Simulation summary

Crystal	Space group	Method	ΔEf [eV/atom]	observed
monoclinic Zr2GeO6	P2/c	r²SCAN	-3.09	-
triclinic Li6Nb5WOF35	P1	optB86b-vdW	-3.15	-
orthorhombic Li6ZnO4	Cmcm	r²SCAN	-1.89	-
hexagonal Zr2Co3Ga	P63/mmc	GGA-PBEsol	-0.48	-
La2Rh2Au	Cmmm	r²SCAN	-0.80	-
rhombohedral KAc3GeTe3	R3m	r2SCAN+rVV10	-1.56	-
monoclinic Y7BiCu16O32	P2	HSE06	-1.60	-
tetragonal Cu2NiSiTe4	I-42m	HSE06	-0.21	-
antiperovskite PdCu3N	-	r²SCAN	0.06	-
BaYCuS3	Cmcm	r²SCAN	-1.99	-
trigonal Zr2TiGe2C2	P-3m1	GGA-PBEsol	-0.71	-
TlAlTiGeO6	C2	r²SCAN	-2.44	-
tetragonal Mo3As	I-42m	r²SCAN	-0.04	-
VW8In	I4/mmm	r²SCAN	0.01	-
monoclinic LuTe2	C2/m	r²SCAN	-1.25	-
Ba3SnO	Imma	r2SCAN+rVV10	-1.68	-
PaVO5	Pma2	r²SCAN	-3.20	-
tetragonal ZnMoO4	I-4	r²SCAN	-1.94	ZnMoO4 (P-1): formation enthalpy = -1139.7 kJ/mol
orthorhombic Mg17Sb4Te11	Imm2	r2SCAN+rVV10	-0.82	-
monoclinic Zn3TeSe2	Cc	r2SCAN+rVV10	-0.72	-
YSi3	I4/mmm	r²SCAN	-0.32	-
rhombohedral ScGeSe3	R-3	r2SCAN+rVV10	-1.11	-
CoTi3TaO10	P-1	r2SCAN+U	-2.90	-
tetragonal ZrIr2SnSb2	P-4m2	r2SCAN+rVV10	-0.65	-
Co2SbTe2Se	P21/c	r²SCAN	-0.20	-
tetragonal K4WO5	I4	r²SCAN	-2.11	-
orthorhombic CuAlSeS	I212121	HSE06	-0.89	-
Ni2VSb	Cmcm	r²SCAN	-0.10	-
AgGaTe2	I-42d	r2SCAN+rVV10	-0.30	formation enthalpy = -119.6 kJ/mol (298 K, EMF)
triclinic Mg2Hf5O12	P-1	r²SCAN	-3.58	-
CaScAl3O7	P21/c	HSE06	-3.24	-
hexagonal MgSe	P63/mmc	HSEsol	-1.38	MgSe (phase not stated): formation enthalpy = -65.2 kcal/mol, or -1.41 eV/atom (298 K)